| Compound | Space group | Theory | Result |
|---|---|---|---|
| Pd<sub>6</sub>La<sub>2</sub>B | P-3m1 | DFT (r2SCAN) | interband ε2 (3 eV) 16; interband ε2 (5 eV) 10 |
| In<sub>3</sub>Hf<sub>2</sub>Mg | Cmmm | DFT (r2SCAN) | interband ε2 (0.5 eV) 28; interband ε2 (0.75 eV) 22; interband ε2 (1 eV) 24; interband ε2 (1.25 eV) 22; interband ε2 (1.5 eV) 24; interband ε2 (2 eV) 23 |
| Ga<sub>2</sub>ZnAuY | I-4m2 | DFT (r2SCAN) | interband ε2 (0.5 eV) 20; interband ε2 (0.75 eV) 23; interband ε2 (1 eV) 26; interband ε2 (1.25 eV) 21; interband ε2 (1.5 eV) 14; interband ε2 (2 eV) 15 |
| Ti<sub>6</sub>C<sub>2</sub>O<sub>2</sub>N | C2/m | DFT (r2SCAN) | interband ε2 (3 eV) 7.8; interband ε2 (5 eV) 6.8 |